Simulation summary

HSE06 run on Rh2In2Sn (P4/mbm) finished: calculated Eg = 0.00 eV
r²SCAN run on SrMgIn6 (Amm2) finished: real part of the dielectric function at 633 nm = -22, imaginary dielectric function ε2(633 nm) = 21
r²SCAN run on SnZn3Au4La2 (P-4m2) (remark: metallic, and in good metals electrons carry most of the heat) finished: Pugh's ratio B/G = 4.47, longitudinal sound velocity vL = 3.39 km/s, transverse speed of sound = 1.41 km/s, Debye-averaged speed of sound = 1.59 km/s, θD = 170 K, glass limit of κ_lat = 0.45 W/(m·K)
r²SCAN run on Y4SrS6 (Cmcm) finished: wavelength at the reflectance minimum = 520 nm, R at the reflectance dip = 7 %
r2SCAN+rVV10 run on TiRhTe4 (C2/m) finished: imaginary part of the interband dielectric function at 3 eV = 13, imaginary part of the interband dielectric function at 5 eV = 6.5
r²SCAN run on Ti6GeC3 (P2_1/m) finished: ratio of absorption cross-section to particle volume for a small sphere suspended in water at wavelengths of 400 to 700 nm = 14 μm²/μm³, ratio of absorption cross-section to particle volume for a small sphere suspended in water at wavelengths of 700 to 1350 nm = 5.6 μm²/μm³
r²SCAN run on Ti4CaN6 (Cmcm) finished: number of electrons in occupied 3d states per Ti atom = 2.2, titanium 3d band centre (filled states only, valence band top at zero) = -3.16 eV, number of electrons in occupied 2p states per N atom = 4.2, nitrogen 2p band centre (filled states only, valence band top at zero) = -2.81 eV
HSE06 run on PuBa2O3N (Immm) finished: calculated Eg = 2.78 eV
r²SCAN run on Ru4UB4 (I4_1/acd) finished: plasma energy = 0.37 eV, rms Fermi velocity ⟨v_F²⟩^(1/2) = 1.44 ×10⁵ m/s, product of electrical resistivity ρ and carrier mean free path λ = 637 ×10⁻¹⁶ Ω m², minimum plasma energy ħω_p = 0.35 eV, maximum Drude plasma frequency = 0.37 eV, product of resistivity and electron mean free path along the most favourable axis = 547 ×10⁻¹⁶ Ω m²
r2SCAN+rVV10 run on Ca5PoSe4 (I4/m) finished: effective mass of electrons in the (001) plane = 0.42 mₑ, electron effective mass along the c axis = 0.35 mₑ
r²SCAN run on Sn2ZnRh2 (P4/mbm) finished: hyperbolic bandwidth = 0.00 eV, mean imaginary part of the interband dielectric function from 800 to 2500 nm = 29
HSE06 run on InZn2TeO6 (C2/c) finished: largest magnitude of the magnetisation integrated over one O-centred atomic sphere = 0.12 μ_B, largest magnitude of the magnetisation integrated over one Te-centred atomic sphere = 0.11 μ_B
r²SCAN run on KRbHF (R3m) finished: density of states effective mass for electrons = 0.55 mₑ, conduction band effective density of states Nc at room temperature = 1e+19 per cm³, energy separation to the next conduction band = 2.60 eV, hole effective mass = 5.5 mₑ, mdh* = 13 mₑ, VB effective density of states at room temperature = 1.2e+21 per cm³
r2SCAN+rVV10 run on Ba2CoIr (R3m) finished: mean Ba Bader volume = 41.0 Å³, mean Co Bader volume = 17.6 Å³, mean Ir Bader volume = 29.2 Å³
r2SCAN+rVV10 run on C16H13FN2O2 (P-1) finished: average electron effective mass = 11.00 mₑ
r2SCAN+rVV10 run on Si2Se3S (Cm) finished: electron effective mass at 4° from the a axis = 0.53 mₑ, effective electron mass at 4° to the ab-plane normal = 0.65 mₑ, electron effective mass along the b axis = 2.5 mₑ